Computed values

Formula, Space group, System, Functional, Result
HfZr2Pd4As4, "Pm, No. 6", -, r2SCAN, "electrons per atom (filled shells, Hf 5d) 3.0; band centre from the Fermi level (filled shells, Hf 5d) -3.16 eV; electrons per atom (filled shells, Zr 4d) 3.0; band centre from the Fermi level (filled shells, Zr 4d) -2.96 eV; electrons per atom (filled shells, Pd 4d) 9.2; band centre from the Fermi level (filled shells, Pd 4d) -3.70 eV"
YNiIn2, "Cmcm, No. 63", -, r2SCAN, bulk modulus 89 GPa
C22H27CoO6Ti, P1, -, r²SCAN+rVV10 shifted to the HSE06 gap, refractive index at long wavelengths 1.77; electronic permittivity 3.13; refractive index at 589 nm 1.82; birefringence at long wavelengths 0.062; birefringence at 589 nm 0.075; Abbe number 22
MgIr2In4, "R-3m, No. 166", -, r2SCAN, mean Bader basin volume (Mg) 8.9 Å³; mean Bader basin volume (Ir) 29.1 Å³; mean Bader basin volume (In) 22.8 Å³
Sr2RhPt, Amm2, -, r2SCAN, interband ε2 (3 eV) 11; interband ε2 (5 eV) 5.3
CuMnFeTe3, "P2_1/m, No. 11", -, r²SCAN+rVV10, calculated band gap 0.00 eV
YV2Ga4, "I4/mmm, No. 139", -, r2SCAN, shear modulus 71.5 GPa; Young's modulus 174 GPa; Poisson ratio 0.21; density 6.72 g/cm³; hydrostatic bulk modulus 101 GPa; universal anisotropy index 0.25
Remeika phase Nd3Ir4Sn13, "Pm-3n, No. 223", -, r2SCAN, states at the Fermi level per eV per atom of its element (Nd 5d) 0.41; states at the Fermi level per eV per atom of its element (Ir 5d) 0.22; states at the Fermi level per eV per atom of its element (Sn 5s) 0.047; states at the Fermi level per eV per atom of its element (Sn 5p) 0.28
La6InSn2, P-62m, -, r2SCAN, formation energy -0.67 eV per atom
Y6BiP3S2, "C2/m, No. 12", -, r2SCAN, mean Bader basin volume (Y) 15.6 Å³; mean Bader basin volume (Bi) 38.9 Å³; mean Bader basin volume (P) 31.1 Å³; mean Bader basin volume (S) 29.8 Å³
BaAg6Sn2, P4/mmm, 119Sn Mössbauer spectrum, r2SCAN, isomer shift against CaSnO3 or SnO2 (Sn) 1.95 mm/s; quadrupole splitting (Sn) -0.97 mm/s; field gradient Vzz (Sn) 11.7 ×10²¹ V/m²; field gradient's asymmetry (Sn) 0.00
Cs2NaCrCl6, "Fm-3m, No. 225", -, r²SCAN+U+rVV10, distance to the next valence band of its spin 0.00 eV